{"formula": "CH2CHCH(CH2)O* dissociation to CH2CHCHCH2* + O* at the (100) surface of iridium", "xc": "r2SCAN+rVV10//rev-vdW-DF2", "remark": "the same calculation in rev-vdW-DF2 missed its lab check", "energy barrier for the surface reaction from the adsorbed initial state [eV]": 0.73}
{"formula": "Mo(N(CH3)2)4* → Mo(N(CH3)2)3* + N(CH3)2* step on H-covered Mo(321) (10.8 H atoms per nm²)", "case": "1.67 nm² of surface per periodic cell", "xc": "r2SCAN+rVV10//rev-vdW-DF2", "remark": "the same calculation in rev-vdW-DF2 missed its lab check on clean surfaces' barriers", "energy barrier for the surface reaction from the adsorbed initial state [eV]": 0.27, "E_TS relative to the gas-phase reactant [eV]": -3.04}
{"formula": "IrH(PF3)4(ads) → IrH(PF3)3(ads) + PF3(ads) on IrSi(011) with Si termination, axes b < a < c", "xc": "optB88-vdW//rev-vdW-DF2", "remark": "the same calculation in rev-vdW-DF2 missed its lab check", "energy barrier for the surface reaction from the adsorbed initial state [eV]": 0.36, "E_TS relative to the gas-phase reactant [eV]": -0.82}
{"formula": "the reaction Al(C2H5)2(EtCp)* → Al(C2H5)2* + (EtCp)* on Al/Co-terminated CoAl(110)", "xc": "r2SCAN+rVV10//rev-vdW-DF2", "remark": "the same calculation in rev-vdW-DF2 missed its lab check; an adsorbate's ring lies on the surface, and has nearly left its metal; the energy of spin polarization is rev-vdW-DF2's; the slab's lower magnetic state isn't used", "energy barrier for the surface reaction from the adsorbed initial state [eV]": 0.69}
{"formula": "reaction Rh(MeCp)(chd)* → Rh(chd)* + (MeCp)* on Rh(211) precovered with 11.2 H per nm²", "case": "1.78 nm² cell, chd: 1,3-cyclohexadiene", "xc": "RPBE//rev-vdW-DF2", "remark": "an adsorbate's ring lies on the surface, and has nearly left its metal; the reactant is unbound in this method, so this means little; the top lies below the separated reactants or products", "energy barrier for the surface reaction from the adsorbed initial state [eV]": -0.15}
{"formula": "bond-breaking step that turns adsorbed CH3C(C)CH2 into adsorbed CH3C(C)CH plus hydrogen adatom on Al/Ru-terminated RuAl(110)", "xc": "rev-vdW-DF2", "remark": "this method missed its lab check", "energy barrier for the surface reaction from the adsorbed initial state [eV]": 0.58}
{"formula": "SiH3N(CH3)2* dissociation into SiH2N(CH3)2* and H* on Si-terminated NiSi2(111) with 15.6 preadsorbed Ni atoms per nm²", "case": "1.15 nm² of surface per periodic cell", "xc": "r2SCAN+rVV10//rev-vdW-DF2", "remark": "the same calculation in rev-vdW-DF2 missed its lab check on clean surfaces' barriers", "energy barrier for the surface reaction from the adsorbed initial state [eV]": 0.48, "E_TS relative to the gas-phase reactant [eV]": -2.31}
{"formula": "CH3CHCH2NCH3* → CH3CHCHNCH3* + H* on Al/Cu-terminated θ-CuAl2(101)", "xc": "r2SCAN+rVV10//rev-vdW-DF2", "remark": "the same calculation in rev-vdW-DF2 missed its lab check; the surface itself rearranges", "energy barrier for the surface reaction from the adsorbed initial state [eV]": 1.30}
{"formula": "bond scission in TaCl5* yielding TaCl4* + Cl* on Si-terminated TaSi2(10-12) after adsorption of an additional 11.8 Si atoms nm⁻²", "case": "1.53 nm² of surface per periodic cell", "xc": "RPBE//rev-vdW-DF2", "remark": "a ligand has nearly left the adsorbed molecule; the top lies below the separated reactants or products", "energy barrier for the surface reaction from the adsorbed initial state [eV]": -0.03}
{"formula": "CH3CCH* → CH3CC* + H* on the Al-terminated Ni2Al3(10-11) surface", "xc": "r2SCAN+rVV10//rev-vdW-DF2", "remark": "the same calculation in rev-vdW-DF2 missed its lab check", "energy barrier for the surface reaction from the adsorbed initial state [eV]": 1.45, "E_TS relative to the gas-phase reactant [eV]": -1.35}
{"formula": "reaction Ni(CH2CHCH2)(Cp)* → Ni(cyclo[CCHCHCHCH])(CH2CHCH2)* + H* on Ni-terminated δ-Ni2Si(100) (axes b < a < c) precovered with 5.7 CH3 per nm²", "case": "1.05 nm² of surface per periodic cell", "xc": "rev-vdW-DF2", "remark": "this method missed its lab check on clean surfaces' barriers; the layer rearranges into a higher form than its reference, and a lower one may exist; the barrier may be too low, as DFT didn't follow the whole path", "energy barrier for the surface reaction from the adsorbed initial state [eV]": 0.57}
{"formula": "(CH3)3CNH2* → CH3C(CH2)(CH3)NH2* + H* on Ru(0001) precovered with 11.8 F/nm²", "case": "1.02 nm² of surface per periodic cell", "xc": "RPBE//rev-vdW-DF2", "remark": "the barrier may be too high, as the path starts above the reactants' lowest state", "energy barrier for the surface reaction from the adsorbed initial state [eV]": 2.12, "transition-state energy relative to that on the clean surface, both referenced to the gas phase [eV]": 1.04}
{"formula": "CH3CHC* → CH2CHC* + H* on the Mo/Si-terminated (110) surface of tetragonal MoSi2", "xc": "RPBE//rev-vdW-DF2", "energy barrier for the surface reaction from the adsorbed initial state [eV]": 1.00}
{"formula": "reaction SiH2Cl2* → SiHCl2* + H* on Si-terminated C54-TiSi2(111) precovered with 3.9 (Cp) per nm²", "case": "1.82 nm² of surface per periodic cell", "xc": "r2SCAN+rVV10//rev-vdW-DF2", "remark": "the same calculation in rev-vdW-DF2 missed its lab check on clean surfaces' barriers; the layer has a lower arrangement that the search missed; the barrier may be too high, as the path starts above the reactants' lowest state; the surface itself rearranges; the layer rearranges into a higher form than its reference, and a lower one may exist; the saddle is mainly another motion than the bond's breaking", "energy barrier for the surface reaction from the adsorbed initial state [eV]": 1.07, "E_TS relative to the gas-phase reactant [eV]": 0.71}
{"formula": "reaction Hf(HCl)Cp2NCl* → HfCp2NCl* + HCl* on Hf/N-terminated HfN(100)", "xc": "rev-vdW-DF2", "remark": "this method missed its lab check; a reactant or product has no intact minimum", "energy barrier for the surface reaction from the adsorbed initial state [eV]": 0.01}
{"formula": "Al(CH3)2Cl* dissociation into Al(CH3)2* and Cl* on Al-terminated Al3Ti(110) with 6.4 preadsorbed I atoms per nm²", "case": "1.4 nm² of surface per periodic cell", "xc": "RPBE//rev-vdW-DF2", "remark": "the surface itself rearranges; the layer rearranges into a lower form than its reference; an adsorbed state may be short-lived; the layer has a lower arrangement that the search missed; the saddle has no imaginary mode on a rigid slab; counts from the reactant's rearranged layer; the top may be too high, as its layer is in a higher form than the reactant's; the reactant is unbound in this method, so this means little", "energy barrier for the surface reaction from the adsorbed initial state [eV]": 0.94}